Crystal & System & Method & Remark & Result \\
\hline
Mg replacing Ti at the (131) twin boundary in C54-phase TiSi2 & substituting on the most open Ti site, one solute atom per 0.73 nm², with a the shortest axis and c the longest & r2SCAN & not checked against measurements & ΔE_seg from a substitutional site in bulk TiSi2 (negative = attractive) -0.50 eV \\
W_Si at the coincidence-site interface between C54 TiSi2(001) and 3C-SiC(111) terminated by Si & Si-site substitutional, d = 0.7 Å from the interface plane, solute density 1 per 0.59 nm², commensurate at 3:7 surface cells, rotated through 10.7°, SiC lattice strained by 1.6% and 1%, axes labelled so a < b < c & r2SCAN & not checked against measurements; an idealized interface, with no sites tried inside the SiC; the solute relaxes over 1 Å off that site & ΔE_seg from a substitutional site in bulk TiSi2 (negative = attractive) -1.15 eV \\
W_Si at the coincidence-site interface between C54 TiSi2(001) and Ru(0001) & area per solute atom 0.79 nm², surface unit cell ratio 1:3, rotation angle 29.9°, Ru strain 2% and 1.4%, axis convention a < b < c & PBEsol & not checked against measurements; an idealized interface, with no sites tried inside the Ru & lowest segregation energy, referenced to a substitutional site in bulk TiSi2 (negative values favour segregation) -0.73 eV \\
substitutional Mo on the Si site at the coherent C54 TiSi2(001)/O-terminated α-quartz SiO2(0001) interface & interfacial area of 0.59 nm² per solute, 1:1 surface-cell matching, rotated 0.1°, strains of -2.9% and -3.4% applied to SiO2, a the shortest and c the longest lattice axis & RPBE & not checked against measurements; an idealized interface, with no sites tried inside the SiO2 & lowest segregation energy, referenced to a substitutional site in bulk TiSi2 (negative values favour segregation) -1.30 eV \\
Sb substituting for Si at the coincidence interface of C54 TiSi2(001) with N-terminated TiN(111) & interfacial area of 1.38 nm² per solute, 7:19 surface-cell matching, rotated 4.2°, strains of -3.1% and -3.6% applied to TiN, a the shortest and c the longest lattice axis & PBEsol & not checked against measurements; an idealized interface, with no sites tried inside the TiN & lowest segregation energy, referenced to a substitutional site in bulk TiSi2 (negative values favour segregation) -0.87 eV \\
P substituting for Si at the coincidence interface of C54 TiSi2(001) with bcc Ta(110) & substituting for Si 3.5 Å from the interface plane, one solute atom per 1.18 nm², matched at 6:15 surface cells, rotated by 10.7°, Ta strained by 1.6% and 0.2%, with a the shortest axis and c the longest & r2SCAN & not checked against measurements; an idealized interface, with no sites tried inside the Ta & ΔE_seg from a substitutional site in bulk TiSi2 (negative = attractive) -0.22 eV \\